Calculated properties

Sc4RhPd2Au [R-3m] was studied in r2SCAN meta-GGA, where its density of states within about 0.4 eV of the Fermi energy equals 0.598 states/eV per atom.
A substitutional Mn impurity at the Ni site (site 3 of 3) in La2Ni3P4 [P-4m2] (sublattice concentration 1/12) was studied in r²SCAN+rVV10, where its density of states within about 0.4 eV of the Fermi energy equals 0.383 states/eV per atom, its spin polarisation in the vicinity of the Fermi level equals -5.60 %, its total spin moment per cell equals 4.026 Bohr magnetons and its maximum spin magnetic moment on a single atom equals 3.450 Bohr magnetons.